Simulation summary

Crystal  System  Functional  Shortest Sc-O distance (centre to ligand) [Å]  Longest Sc-O distance (centre to ligand) [Å]  Shortest Sc-N distance (centre to ligand) [Å]  Longest Sc-N distance (centre to ligand) [Å]  Intrinsic atomic orbital charge on the central Sc [e]  Bader charge on the central Sc [e]
gaseous Sc(dmae)3  dmae: 2-dimethylaminoethoxo  PBE0-D3(BJ)  1.968  1.994  2.390  2.623  1.35  2.09